DFT results

At the r²SCAN+D4 level, Bi<sub>2</sub>GeSe<sub>4</sub> (#160) shows a density of 6.93 g/cm³ and an energy above competing phases of 45 meV/atom. At the r²SCAN+rVV10 level, pentatitanium trisilicide (#193) shows a density of 4.41 g/cm³, an energy above competing phases of -37 meV/atom, a cohesive energy of 5.70 eV/atom and a states at Fermi level of 0.49 per eV per atom. As measured, Ti5Si3 (P63/mcm) has a density of 4.32 g/cm³ (pycnometry). At the DFT-r2SCAN level, KPO3 (Pnma) shows a density of 2.43 g/cm³, an energy above competing phases of 13 meV/atom and a cohesive energy of 4.99 eV/atom. In experiments on KPO3 (phase not stated), the density is 2.393 g/cm³. At the DFT-r2SCAN level, B2 IrGa (without spin polarization) shows a density of 15.69 g/cm³, a cohesive energy of 5.41 eV/atom and a states at Fermi level of 0.256 per eV per atom. According to DFT-r2SCAN, Fe7Pd6 (Pbam) has a density of 9.73 g/cm³, an energy above competing phases of 59 meV/atom, a cohesive energy of 4.45 eV/atom and a states at Fermi level of 0.45 per eV per atom. According to DFT-r2SCAN, Hf<sub>8</sub>RuTe<sub>6</sub> (#59) has a density of 10.04 g/cm³, an energy above competing phases of 32 meV/atom, a cohesive energy of 5.47 eV/atom and a states at Fermi level of 0.45 per eV per atom. At the DFT-r2SCAN level, ZrCu (#11) shows a density of 7.37 g/cm³, an energy above competing phases of 30 meV/atom, a cohesive energy of 4.93 eV/atom and a states at Fermi level of 0.84 per eV per atom. When ZrCu (amorphous) is measured, the density is 7.3 g/cm³. According to DFT-r2SCAN, SmCuPb (#186) has a density of 10.02 g/cm³, an energy above competing phases of 26 meV/atom and a states at Fermi level of 0.13 per eV per atom. According to DFT-r2SCAN, CrRh<sub>5</sub> (#12) has a density of 11.46 g/cm³, an energy above competing phases of 26 meV/atom, a cohesive energy of 5.19 eV/atom and a states at Fermi level of 1.08 per eV per atom. At the DFT-HSE06 level, Pr<sub>2</sub>GeP (#14) shows a density of 5.69 g/cm³ and an energy above competing phases of 108 meV/atom. According to DFT-r2SCAN, BaGa2SiS6 (P1) has a density of 3.55 g/cm³, an energy above competing phases of -13 meV/atom and a cohesive energy of 4.22 eV/atom. Experiment gives BaGa2SiS6 (trigonal, R3) a density of 3.622 g/cm³ (calculated from lattice parameters, X-ray). At the DFT-r2SCAN level, Li<sub>4</sub>Cu<sub>3</sub>Ni<sub>3</sub>Te<sub>2</sub>O<sub>16</sub> (#155) shows a density of 5.18 g/cm³, an energy above competing phases of 20 meV/atom, a cohesive energy of 4.21 eV/atom and a states at Fermi level of 0.23 per eV per atom.